Al adatom on a free-standing GaS monolayer containing a single top-layer S vacancy by rev-vdW-DF2 on r2SCAN+rVV10 geometries (remark: the same calculation in r2SCAN+rVV10 missed its lab check; a lower state that displaces an atom of the sheet isn't counted) => binding energy (at its deepest site, against the free atom, positive if bound) 1.77 eV, energy relative to an adatom on the pristine sheet (at its deepest site) -0.77 eV
a-Ga2O3, O atom (bonded to 3 Ga; 3.17 Å from the defect) at an O vacancy holding one H (charge -1; as H on metal; the missing O was bonded to 3 Ga; nearest metals Ga at 1.7 Å, Ga at 1.9 Å, Ga at 2.3 Å, Ga at 3.4 Å and Ga at 3.6 Å) by r2SCAN (remark: not checked against measurements; a learned potential made the glass; metals trap two of the electrons, and in HSE06 such forms are almost never as stable as charge +1; without the cell's charged background, about 0.2 eV higher per unit of positive charge; with the core hole its sign may differ) => initial-state O 1s binding-energy shift (relative to its element's mean in the defect-free film) -0.55 eV, initial-state O 1s binding-energy shift (relative to the same atom without the defect) -0.02 eV